Crystal & Symmetry & System & Theory & Remark & Result \\
\hline
corundum (alumina) & - & hafnium-on-aluminum substitution, charge-neutral paramagnetic centers with 1 unpaired electron, N_def = 1×10^20 cm^-3 & PBEsol (partly with r2SCAN force constants) + T-matrix and Boltzmann transport & the same calculation in r2SCAN missed its lab check; leaves out scattering by the defect's spin or reorientation; the force constants are rough; sensitive to a small gap between the defect's levels & average inverse relaxation time for phonon-defect scattering at 2 THz 6.5 ns⁻¹; average inverse relaxation time for phonon-defect scattering at 3 THz 300 ns⁻¹; average inverse relaxation time for phonon-defect scattering at 4 THz 310 ns⁻¹; average inverse relaxation time for phonon-defect scattering at 6 THz 75 ns⁻¹; average inverse relaxation time for phonon-defect scattering at 8 THz 89 ns⁻¹; average inverse relaxation time for phonon-defect scattering at 12 THz 130 ns⁻¹ \\
amorphous oxide of In and Zn in the atomic ratio 1:3 & - & Zn atom (bonded to 4 O; 3.15 Å from the defect) at interstitial H (charge -1; as H on metal; nearest metals Zn at 1.7 Å, Zn at 1.7 Å, Zn at 2.6 Å, In at 3.0 Å and Zn at 3.1 Å) & HSE06 on r2SCAN geometries & such values missed their lab check; a learned potential made the glass; usually not the lowest form at this charge; includes a lasting rearrangement of the glass & ⁶⁷Zn quadrupole coupling C_Q (eQV_zz/h) -15.6 MHz \\
dinickel silicide & Pnma & off-center H on the Ni site, Ni site, Wyckoff 4c, nearest neighbor Si, dNN = 2.29 Å & LAK + defect scattering theory & not checked against measurements & Δρ0,avg/c in the dilute limit 12.6 μΩ cm per at.% \\
RhH on Rh(111) & - & - & rev-vdW-DF2 & this method missed its lab check & E_form (ref. Rh(s), H2(g)) 0.99 eV \\
zirconium nitride & Fm-3m & vacancy-mediated migration of lithium, occupying the Zr lattice site, associated with a missing Zr atom & RPBE on r2SCAN geometries & not checked against measurements & impurity–vacancy binding energy (positive if attractive) 0.00 eV \\
amorphous In-Ga-Zn oxide (In:Ga:Zn = 4:1:1) & - & Ga atom (neighbours O at 1.81, 1.82, 1.85 and 1.86 Å; nearest metal In at 3.02 Å; 2.65 Å from the defect) at interstitial H (charge +1; as a hydroxyl; nearest metals Zn at 2.5 Å, In at 2.6 Å, Ga at 2.6 Å, In at 2.7 Å and In at 3.0 Å) & LAK ΔSCF on r2SCAN geometries & not checked against measurements; a learned potential made the glass; without the cell's charged background, about 0.2 eV higher per unit of positive charge & EB(Ga 2p) − ⟨EB(Ga 2p, defect-free film)⟩ -0.60 eV \\
amorphous oxide of In and Zn in the atomic ratio 1:5 & - & O vacancy (charge +1; the missing O was bonded to 2 In and 2 Zn; nearest metals Zn at 2.0 Å, In at 2.3 Å, Zn at 2.5 Å, In at 2.9 Å and Zn at 3.3 Å) & HSE06 hybrid DFT & not checked against measurements; a learned potential made the glass; it may ionize in a larger cell & energy measured from the midpoint of the two neighbouring charge states' energies (never thermodynamically stable if positive) 0.11 eV \\
bare Cu(111) versus methylated amorphous SiO2 (a model of SiOCH), with 2.8 Si-CH3 and 1.4 OH per nm² & - & initial uptake of bis(ethylcyclopentadienyl)ruthenium after the inhibitor 3-hexyne (100 Pa; a layer with a one-molecule gap in each cell wherever it stays), precursor at 10 Pa & transition-state theory on rev-vdW-DF2//r2SCAN+rVV10 (no better than guessing on published processes) & this method missed its lab check on sticking probabilities; first steps on ideal surfaces, not a film's selectivity; one patch of a glass that a learned potential made; the slab may have a lower form; this approach missed its lab check on selectivity; uptake on Cu(111) is rough; uptake on SiOCH may be too high & log10[uptake rate on Cu(111) / uptake rate on SiOCH] at 250 °C 5.7 \\